Calculated properties

[HSE06 ΔSCF on r²SCAN+rVV10 geometries] diamond(100)-(2×1), with one H on each dimer atom, surface C atom (bonded to 3 C, and to O of the adsorbate; level with the adsorbate-free surface's top heavy atom) beside reacted atomic O (turned into OH (with H from the slab, on C)), coverage = 0.99/nm2 (remark: other products may be lower): core-level C 1s binding energy (from the vacuum level of the adsorbate-free surface, calibrated to one measured line) = 289.97 eV, core-level C 1s binding-energy shift (relative to the substrate's own line) = 1.64 eV
[PBEsol ΔSCF on r²SCAN+rVV10 geometries] OH-terminated m-HfO2(-111) (terminal OH: 2.3 nm⁻², bridging OH: 2.3 nm⁻²), C atom (bonded to N and 3 C; one of 2 alike) of intact adsorbed W(NtBu)2(NMe2)2, coverage = 0.57/nm2 (remark: its lab check passed, but had no case like this; at best metastable, as a reacted form is lower): core-level C 1s binding energy (from the vacuum level of the adsorbate-free surface, calibrated to one measured line) = 291.18 eV
[r²SCAN ΔSCF on r²SCAN+rVV10 geometries] bare Mo(110), C atom (bonded to 2 H, C and Si) of intact adsorbed Si(nPr)(OMe)3, coverage 0.65 per nm² (remark: its lab check passed, but had no case like this; at best metastable, as a reacted form is lower; the hole is probably overscreened in this small cell; a charge-transfer final state, so the main line may lie higher): core-level C 1s binding energy (from the Fermi level, calibrated to one measured line) = 285.98 eV
[HSE06 ΔSCF on r²SCAN+rVV10 geometries] pristine MgO(100), C atom (bonded to 3 H and C; one of 3 alike) of intact adsorbed AlEt3, coverage = 0.71/nm2 (remark: its lab check passed, but had no case like this): core-level C 1s binding energy (from the vacuum level of the adsorbate-free surface, calibrated to one measured line) = 288.91 eV
[HSE06 ΔSCF] HfO2/SiO2 on Si0.75Ge0.25(001) strained to Si, added C atom (bonded to 3 H at 1.09 Å and 1 Si at 1.86 Å; 1.3 Å into the amorphous SiO2 from the Si0.75Ge0.25/SiO2 interface at the channel's lower face) at a Si dangling bond (backed by two Ge and one O) with added CH3 (charge 0; 1.1 Å into the amorphous SiO2 from the Si0.75Ge0.25/SiO2 interface at the channel's lower face) in a stack (remark: atoms' shifts narrowly missed their lab check; one small model of the interface; the alloy is an ordered stand-in): core-level C 1s binding energy (from the valence band maximum of Si0.75Ge0.25, calibrated to one measured line) = 283.73 eV
[RPBE ΔSCF on r²SCAN+rVV10 geometries] bare TiN(100), C atom (in C3H7O; bonded to 3 H and C; one of 2 alike) of the adsorbed product of the step Ti(OiPr)4 → Ti(OiPr)3* + OiPr*, coverage 0.86 per nm² (remark: its lab check passed, but had no case like this; not fully relaxed in its magnetic state; the product may have lower forms; a charge-transfer final state, so the main line may lie higher): core-level C 1s binding energy (from the Fermi level, calibrated to one measured line) = 286.12 eV
[PBEsol ΔSCF on r²SCAN+rVV10 geometries] α-cristobalite SiO2(101) with 2.4 OSiMe3 and 2.4 OH per nm², C atom (in a molecule with no bond to the surface; bonded to H and 2 N) of intact adsorbed imidazole, coverage 0.61 per nm² (remark: its lab check passed, but had no case like this; one of several forms of this termination): core-level C 1s binding energy (from the vacuum level of the adsorbate-free surface, calibrated to one measured line) = 291.12 eV
[HSE06 ΔSCF on r²SCAN+rVV10 geometries] bare β-Ga2O3(010), C atom (in C2H5; bonded to 3 H and C) of reacted GaEt3 (split into C4H10Ga (on O) and C2H5 (on Ga)), coverage 0.73 per nm² (remark: its lab check passed, but had no case like this; the surface is metastable, as it has a lower form; other products may be lower): core-level C 1s binding energy (from the vacuum level of the adsorbate-free surface, calibrated to one measured line) = 290.53 eV
[HSE06 ΔSCF on r²SCAN+rVV10 geometries] bare amorphous Al2O3, C atom (in C2H5; bonded to 3 H and C) of reacted ZnEt2 (split into C2H5Zn (on O) and C2H5 (on Al)), coverage 0.90 per nm² (remark: its lab check passed, but had no case like this; one small patch, and a learned potential made the glass; other products may be lower): core-level C 1s binding energy (from the vacuum level of the adsorbate-free surface, calibrated to one measured line) = 290.12 eV
[RPBE ΔSCF on r²SCAN+rVV10 geometries] pristine RuAl(110), C atom (bonded to H and 2 C, and to Ru of the surface; one of 4 alike) of intact adsorbed (benzene)(1,3-cyclohexadiene)ruthenium, coverage = 1.00/nm2 (remark: its lab check passed, but had no case like this; partly dissociated, with a bond stretched by over 18%; at best metastable, as a reacted form is lower): core-level C 1s binding energy (from the Fermi level, calibrated to one measured line) = 283.98 eV
[PBEsol ΔSCF on r²SCAN+rVV10 geometries] (2×1)-reconstructed Si(100) surface with each dimer atom capped by one F, C atom (bonded to 3 H and N; C-N 1.47 Å; one of 2 alike) of intact adsorbed ZrCp(NMe2)3, coverage = 0.85/nm2 (remark: its lab check passed, but had no case like this; at best metastable, as a reacted form is lower): core-level C 1s binding energy (from the vacuum level of the adsorbate-free surface, calibrated to one measured line) = 291.21 eV
[RPBE ΔSCF on r²SCAN+rVV10 geometries] bare W(110), C atom (in C5H4; bonded to H and 2 C, and to 2 W of the surface; one of 2 alike) of the adsorbed product of the step C5H5* → C5H4* + H* (earlier: Cp is adsorbed alone), coverage 0.88 per nm² (remark: its lab check passed, but had no case like this; the product may have lower forms): core-level C 1s binding energy (from the Fermi level, calibrated to one measured line) = 284.82 eV
[PBEsol ΔSCF on r²SCAN+rVV10 geometries] Si0.5Ge0.5(100)-(2×1), with one Cl on each dimer atom, C atom (in C6H16NSi; bonded to 3 H and C; one of 4 alike) of reacted SiH3(NiPr2) (split into C6H16ClNSi (with Cl from the slab, with no bond to the surface) and H (on Ge)), coverage 0.82 per nm² (remark: its lab check passed, but had no case like this; one random arrangement of the alloy; other products may be lower): core-level C 1s binding energy (from the vacuum level of the adsorbate-free surface, calibrated to one measured line) = 289.61 eV
[PBEsol ΔSCF on r²SCAN+rVV10 geometries] bare GaN(10-10), C atom (in C3H7O; bonded to 3 H and C; C-C 1.53 Å) of reacted iPrOH (split into C3H7O (on Ga) and H (on N)), coverage 1.01 per nm² (remark: its lab check passed, but had no case like this; other products may be lower): core-level C 1s binding energy (from the vacuum level of the adsorbate-free surface, calibrated to one measured line) = 289.30 eV
[r²SCAN ΔSCF on r²SCAN+rVV10 geometries] bare AlN(10-10), C atom (in CH3; bonded to 3 H, and to Al of the surface) of reacted AlMe2(OiPr) (split into C4H10AlO (on Al and N) and CH3 (on Al)), coverage 0.59 per nm² (remark: its lab check passed, but had no case like this; other products may be lower): core-level C 1s binding energy (from the vacuum level of the adsorbate-free surface, calibrated to one measured line) = 287.69 eV
[r²SCAN ΔSCF on r²SCAN+rVV10 geometries] Ir(111), with a quarter layer of O in fcc hollows (2×2), C atom (bonded to 3 H and N; C-N 1.48 Å; one of 2 alike) of intact adsorbed AlH3(NMe3), coverage 0.98 per nm² (remark: its lab check passed, but had no case like this; at best metastable, as a reacted form is lower): core-level C 1s binding energy (from the Fermi level, calibrated to one measured line) = 284.87 eV
[RPBE ΔSCF on r²SCAN+rVV10 geometries] Ru(0001)-(2×2) with 0.25 ML of O in hcp sites, C atom (in C8H20N2Si; bonded to 3 H and C; one of 4 alike) of reacted SiH2(NEt2)2 (split into C8H20N2Si (on O and Ru) and 2 × H (on Ru)), coverage = 0.57/nm2 (remark: its lab check passed, but had no case like this; other products may be lower): core-level C 1s binding energy (from the Fermi level, calibrated to one measured line) = 284.87 eV
[r²SCAN ΔSCF on r²SCAN+rVV10 geometries] bare Cu(111), C atom (bonded to 3 H and C; one of 3 alike) of intact adsorbed AsH2(tBu), coverage 1.14 per nm² (remark: its lab check passed, but had no case like this; the hole is probably overscreened in this small cell): core-level C 1s binding energy (from the Fermi level, calibrated to one measured line) = 284.90 eV
[r²SCAN ΔSCF on r²SCAN+rVV10 geometries] bare θ-TaN(0001), ending in Ta, C atom (in C3H7O; bonded to 3 H and C; one of 2 alike) of reacted iPrOH (split into C3H7O (on Ta) and H (on Ta)), coverage = 1.12/nm2 (remark: its lab check passed, but had no case like this; the surface is metastable, as it has a lower form; other products may be lower): core-level C 1s binding energy (from the Fermi level, calibrated to one measured line) = 284.80 eV
[RPBE ΔSCF on r²SCAN+rVV10 geometries] bare Co(0001) surface, C atom (in C6H14N; bonded to H, N and 2 C; one of 2 alike) of the adsorbed product of the step SiH3(NiPr2) → SiH3* + NiPr2*, coverage = 1.19/nm2 (remark: its lab check passed, but had no case like this; the product may have lower forms): core-level C 1s binding energy (from the Fermi level, calibrated to one measured line) = 285.20 eV
[HSE06 ΔSCF on r²SCAN+rVV10 geometries] amorphous Ta2O5 surface with OH at an areal density of 4.7 nm⁻², C atom (bonded to 3 H and N; one of 2 alike) of intact adsorbed SiMe3(NMe2), coverage = 0.79/nm2 (remark: its lab check passed, but had no case like this; one small patch, and a learned potential made the glass; the surface is metastable, as it has a lower form; at best metastable, as a reacted form is lower): core-level C 1s binding energy (from the vacuum level of the adsorbate-free surface, calibrated to one measured line) = 289.84 eV
[PBEsol ΔSCF on r²SCAN+rVV10 geometries] β-Si3N4(0001) surface with 6.0 NH2 and 6.0 NH groups per nm², C atom (in a molecule with no bond to the surface; bonded to N and 2 C; C-N 1.37 Å, C-C 1.40 to 1.41 Å) of intact adsorbed benzotriazole, coverage = 0.67/nm2 (remark: its lab check passed, but had no case like this): core-level C 1s binding energy (from the vacuum level of the adsorbate-free surface, calibrated to one measured line) = 289.68 eV
[PBEsol ΔSCF on r²SCAN+rVV10 geometries] hydroxylated m-ZrO2(-111) at a bridging OH coverage of 4.5 nm⁻², C atom (bonded to H and 2 C; one of 5 alike) of intact adsorbed benzaldehyde, coverage = 0.75/nm2 (remark: its lab check passed, but had no case like this; a bond of the surface opens): core-level C 1s binding energy (from the vacuum level of the adsorbate-free surface, calibrated to one measured line) = 289.55 eV
[HSE06 ΔSCF on r²SCAN+rVV10 geometries] bare In0.5Ga0.5As(110), C atom (bonded to O and 2 C; one of 2 alike) of intact adsorbed acetylacetone (enol), coverage 0.69 per nm² (remark: its lab check passed, but had no case like this; the alloy is an ordered stand-in; less sure, as electrons probably drifted into a level that the hole pulls down): core-level C 1s binding energy (from the vacuum level of the adsorbate-free surface, calibrated to one measured line) = 292.11 eV